First-principles data

According to PBEsol, the band of the bend of OH bonded to Ge (the lower in wavenumber of 2 such; one mode per cell) at the reacting site after the step Ge-O-H* + Hf(NMe2)4 → Ge-O-Hf(NMe2)3* + HNMe2 (earlier: GeCl4 binds at O-H and loses Cl as HCl, then H2O replaces the grafted group's Cl with OH, releasing HCl (three times)) on α-cristobalite SiO$_2$(101) surface with 4.9 single silanol groups per nm² (cell area 1.6 nm²) (remark: not checked against measurements; the product may have lower forms) has an infrared intensity I$_⊥$ (per cell, field perpendicular to the surface plane) of 0.7 km/mol.